We ran MACE-MPA-0 (machine-learned potential) on Li2BaHfO4 (I-42m) and found that its volume is 14.5 Å³/atom.

When CuAlTe2 (Pm) (at p = 0.5 GPa) is calculated with HSE06+D3 (remark: doubtful), the volume is 25.8 Å³/atom.

When PtAg (Pm-3m) is calculated with AM05, the volume is 15.7 Å³/atom.

We ran r2SCAN on Pd2GeSi (Fm-3m) and found that its volume is 14.8 Å³/atom.

We ran GFN1-xTB (tight binding) on Ge5Sn (Imm2) and found that its volume is 25.4 Å³/atom.

We ran PBEsol on PbSn3Se3S (Amm2) and found that its volume is 26.1 Å³/atom.

We ran PBEsol on VNb4N5 (P-6m2) and found that its volume is 10.2 Å³/atom.

When Sn2Si3 (Imm2) (at p = 3 GPa) is calculated with PET-OMAD-S (machine-learned potential), the volume is 24.2 Å³/atom.